Calculated properties

## adlayer of acac on the Al/Ru-terminated RuAl(110) surface, 1.77 nm² cell, acac: acetylacetonate
RPBE//rev-vdW-DF2 results
remark: not checked against measurements; the surface itself rearranges; a forced packing, past saturation
mean formation energy per adsorbate (4.5 per nm², against CH4(g), H2O(g) and H2(g)): 8.00 eV

## a-InGaZnO4 obtained at a quenching rate of 3 K ps⁻¹, O atom (bonded to 2 In and 2 Zn at 1.92 to 2.21 Å), sample 6, generated by quenching, no defect introduced
r2SCAN with semicore states results
remark: such values missed their lab check; a learned potential made the glass
quadrupole coupling C_Q of ¹⁷O: 2.34 MHz

## monoclinic ZrO2 (P21/c), Tc on Zr's site, charge -3, spin 1, about C1 symmetry, nucleus: Zr with 7 O at 2.05 to 2.29 Å, 3.19 Å from the atom with the most spin
HSE06 results
remark: this charge is never the stable one; the ground state is unsure
net spin on the atom (in its Voronoi cell): 0.003 electrons
net s spin on the atom (in its PAW sphere): 0.002 electrons
net d spin on the atom (in its PAW sphere): 0.002 electrons

## cubic SrTiO3 (Pm-3m), interstitial Li
r2SCAN with HSE06 band edges results
remark: a lower state may be missing
highest stable charge: 1 e
lowest stable charge: 0.00 e